A surface Ti atom (bonded to 5 N, and to S of the adsorbate; 0.1 Å below the adsorbate-free surface's top heavy atom) beside intact adsorbed PhSH on bare TiN(100) surface (coverage 0.86 × 10¹⁴ cm⁻²) was studied in RPBE ΔSCF on r²SCAN+rVV10 geometries (remark: its lab check passed, but had no case like this), where its ΔEB(Ti 2p3/2) relative to the substrate line equals 0.04 eV. A surface Ti atom (bonded to 8 Si, and to C of the adsorbate; level with the adsorbate-free surface's top heavy atom) beside reacted SiMe3Cl (split into C3H9Si (on Si and Ti) and Cl (on Ti)) on clean (001) face of TiSi₂ in the C54 structure (coverage 0.64 × 10¹⁴ cm⁻²) was studied in PBEsol ΔSCF on r²SCAN+rVV10 geometries (remark: its lab check passed, but had no case like this; the thin slab distorts; the surface is metastable, as it has a lower form; other products may be lower), where its ΔEB(Ti 2p3/2) relative to the substrate line equals 0.54 eV.